DFT results

1. LiZnTiRuO6 (R3): r2SCAN+U magnetic moment 0.00 μB per atom
2. Co4SbTe3 (P63/mmc): r2SCAN meta-GGA magnetic moment 0.66 μB per atom
3. InCrBr7 (P63/mmc): r2SCAN+U+rVV10 magnetic moment 0.00 μB per atom
4. ScIn5S4 (C2/m): r2SCAN+rVV10 magnetic moment 0.00 μB per atom